Calculated properties

formula; symmetry; system; functional; result
V2O; P42/mnm; no spin; DFT (r2SCAN); cell volume per atom 10.7 A^3/atom
HgSrK₂Sb₂; Pmc2₁, no. 26; -; r2SCAN+rVV10; "shear modulus G 16 GPa; modulus of elasticity 40 GPa"
Cs2Zn2As2Cl; I4/mmm; (103) surface; DFT (r2SCAN); surface energy per unit area 0.33 J m⁻²
Sc₂B₂N; R3̄m, no. 166; -; DFT-PBEsol; magnetic moment 0.00 μ_B/atom
Au₆Ni; R3̄m, no. 166; -; DFT (r2SCAN); formation enthalpy 0.09 eV atom⁻¹
Nb₆Mg₃O₁₁; P3̄m1, no. 164; -; DFT (r2SCAN); "density ρ 5.66 g/cm^3; energy above the convex hull of competing phases -18 meV/atom; E_coh 6.43 eV atom⁻¹"
AgNa₂Sb₂; C2/m, no. 12; -; r2SCAN+rVV10; cell volume per atom 26.3 A^3/atom
(001)-oriented BeCs₂GeTe₄ surface; Fddd, no. 70; -; r2SCAN+rVV10; E_vac − E_VBM 4.34 eV
NbTi₃Hf₂N₆; P4/mmm, no. 123; -; DFT (r2SCAN); magnetic moment 0.00 μ_B/atom
Cd2AsI; I-42d; temperature: 300; Boltzmann equation in the hybrid HSE06+D3; "mean phonon thermal conductivity at 300 K from Boltzmann transport with the HSE06 hybrid functional 0.84 W/mK; LTC in the most thermally resistive direction at 300 K from the phonon Boltzmann equation at the HSE06 level 0.83 W/mK; highest-to-lowest directional ratio of lattice thermal conductivity κ_l at 300 K obtained by solving the BTE with HSE06 1.06; average fractional linewidth Γ/ω at T = 300 K from the HSE06 phonon BTE 4.94 %; proportion of lattice thermal conductivity due to interband phonon tunnelling at 300 K (Boltzmann transport, HSE06) 13.67 %"
CoScBC; P4/nmm, no. 129; -; DFT-PBEsol; compression modulus 193 GPa
W₃Tm₂O₁₂; Pba2, no. 32; -; r2SCANh; electronic dielectric constant 3.03